First-principles data

compound & case & method & remark & result \\
\hline
mixed OH- and H-terminated Si(100)-(2×1), one of each on every dimer, OH all on one side of the dimer row & reaction O-H* + SiH2(NEt2)2 → O-SiH2(NEt2)* + HNEt2 (first ligand exchange), 1.18 nm² cell & RPBE//r2SCAN+rVV10 & not checked against measurements & precursor-state adsorption energy before reaction (negative = bound) 0.26 eV; reaction energy with both reactants and products at infinite separation -0.44 eV; energy change from the separated reactants to the separated products, at the energetically preferred site found -0.48 eV; energy of reaction from isolated reactants to adsorbed products, before any product desorbs -0.16 eV; ΔE_des of the gaseous product -0.28 eV \\
Cl-terminated Ge(001)-(2×1) except at the reaction site & reaction Ge2H6(g) → GeH3* + GeH3* (dissociative adsorption) at the two atoms of one dimer (bare Ge and bare Ge), 2.56 nm² cell & HSE06-D3(BJ)//r2SCAN+rVV10 with a ωB97M-V cluster correction & not checked against measurements & precursor-state adsorption energy before reaction (negative = bound) -0.91 eV; ΔE_rxn from the separated reactants to the product -2.36 eV \\
α-cristobalite SiO2(101) with 4.9 single silanols per nm² & etch step (*O)Si(OH)3 + HCOOH(g) → *OH + Si(OCHO)(OH)3(g) (HCOOH breaking the last Si-O back bond; once the site has reacted with 2 H2O), 1.63 nm² cell & RPBE//r2SCAN+rVV10 & not checked against measurements & adsorption energy of the pre-reaction complex (negative if exothermic) -0.35 eV; E_rxn (non-interacting products minus non-interacting reactants) 0.07 eV; rxn energy (sep. reactants → sep. products, best site found) 0.03 eV; ΔE_rxn from isolated reactants to adsorbed products (before desorption) -0.13 eV; E_des of the gaseous product 0.20 eV \\
SnF4(001) & ligand transfer F* + SiHCl(CH3)2 → Cl* + SiHF(CH3)2, which hands Cl to a top Sn atom (originally bonded to 6 F), 1.65 nm² cell & r2SCAN+rVV10 & not checked against measurements & adsorption energy of the unreacted molecule (negative = exothermic) -0.44 eV; energy of the separated products relative to the separated reactants -0.69 eV; energy of reaction from the isolated reactants to the adsorbed products, without desorption -1.23 eV; energy change on desorption of the gaseous product 0.55 eV \\
otherwise H-passivated Si(110) surface & reaction SiH4(g) → SiH3* + H* (dissociative adsorption; SiH3 goes to the Ge atom and H to the Si atom) at two bonded surface atoms (bare Si and bare Ge), 1.25 nm² cell & HSE06-D3(BJ)//r2SCAN+rVV10 with a CCSD(T) cluster correction & not checked against measurements & precursor-state adsorption energy before reaction (negative = bound) -0.34 eV; ΔE_rxn from the separated reactants to the product -2.12 eV \\
HfF4(100) & ligand transfer F* + Si(CH3)4 → CH3* + SiF(CH3)3, which hands CH3 to a top Hf atom (originally bonded to 6 F), 1.52 nm² cell & rev-vdW-DF2//r2SCAN+rVV10 & not checked against measurements & adsorption energy of the unreacted molecule (negative = exothermic) -0.39 eV; energy of the separated products relative to the separated reactants 0.71 eV; energy of reaction from the isolated reactants to the adsorbed products, without desorption -0.06 eV; energy change on desorption of the gaseous product 0.77 eV \\
hydroxylated wurtzite ZnO(0001) (5.6 bridging OH nm⁻²) & reaction O-H* + ZnEt2 → O-ZnEt* + C2H6 (first ligand exchange), 1.08 nm² cell & r2SCAN+rVV10 & not checked against measurements; the polar slab has an unscreened field & precursor-state adsorption energy before reaction (negative = bound) -1.46 eV; energy change from the separated reactants to the separated products, at the energetically preferred site found -1.53 eV; energy of reaction from isolated reactants to adsorbed products, before any product desorbs -1.91 eV \\
hydroxylated HfO2 (monoclinic) (-111), 2.3 terminal + 2.3 bridging OH/nm^2 & reaction O-HfBr3* + H2O → O-HfBr2(OH)* + HBr (co-reactant's ligand exchange; following O-H* + HfBr4 → O-HfBr3* + HBr; the grafted Hf is bonded to two O and one OH of the surface), 1.31 nm² cell & rev-vdW-DF2//r2SCAN+rVV10 & not checked against measurements & precursor-state adsorption energy before reaction (negative = bound) -1.55 eV \\
otherwise H-passivated 4H-SiC(0001) surface with bilayer-high steps & reaction SiH3CH3(g) → SiH2CH3* + H* (dissociative adsorption; SiH2CH3 goes to the C atom and H to the Si atom) at an atom of a step's edge and a top atom bonded to it (bare C and bare Si), 2.62 nm² cell & RPBE//r2SCAN+rVV10 & not checked against measurements & precursor-state adsorption energy before reaction (negative = bound) -0.05 eV; ΔE_rxn from the separated reactants to the product -1.65 eV \\
β-Si3N4(0001) with 6.0 NH2 and 6.0 NH per nm² & etch step (*N)2(*NH)SiF + H(g) → (*N)2SiF• + *NH2 (H• breaking the Si-N back bond (to *NH), from the N side), 1.50 nm² cell & r2SCAN+rVV10 & not checked against measurements & adsorption energy of the unreacted molecule (negative = exothermic) -0.15 eV \\
clean Si(001)-(2×1) with a single subsurface P dopant atom just under the site & reaction SiH2Cl2(g) → SiHCl2* + H* (dissociative adsorption) at the two atoms of one dimer (bare Si and bare Si), 2.36 nm² cell & r2SCAN+rVV10 & not checked against measurements & precursor-state adsorption energy before reaction (negative = bound) -0.40 eV; ΔE_rxn from the separated reactants to the product -2.43 eV \\
GaN(10-10) surface terminated by one NH2 per top-layer Ga and one H per top-layer N & reaction N-GaMe2* + NH3 → N-GaMe(NH2)* + CH4 (co-reactant's ligand exchange; following N-H* + GaMe3 → N-GaMe2* + CH4; the grafted Ga is bonded to one N and one NH2 of the surface), 0.99 nm² cell & r2SCAN+rVV10 & not checked against measurements & precursor-state adsorption energy before reaction (negative = bound) -0.48 eV; reaction energy with both reactants and products at infinite separation -0.10 eV; energy change from the separated reactants to the separated products, at the energetically preferred site found -0.78 eV; energy of reaction from isolated reactants to adsorbed products, before any product desorbs -0.36 eV; ΔE_des of the gaseous product 0.25 eV \\
bare anatase TiO2(101) & etch step CH3Cl(g) → CH3 (on 1 O) + Cl (on 1 Ti) (CH3Cl breaking its C-Cl bond), 1.16 nm² cell & r2SCAN+rVV10 & not checked against measurements & adsorption energy of the unreacted molecule (negative = exothermic) -0.61 eV; ΔE from the separated reactants to the product -0.82 eV \\